1. BAlP2 (space group #156): DFT-PBE bulk elastic modulus 103 GPa
2. ZrSiSe (space group P4/nmm), on the lattice of ZrSiS: DFT-PBE bulk elastic modulus 161 GPa; vs experimental value: ZrSiSe (tetragonal P4/nmm): bulk modulus = 80 GPa (298 K, Birch-Murnaghan fit, B0' = 16, high-pressure synchrotron XRD)
3. Mg2PI (space group #156): PET-OMAD-S (machine-learned potential) bulk elastic modulus 25 GPa
4. Hf3P4 (space group #220): PET-OMat-S (machine-learned potential) bulk elastic modulus 131 GPa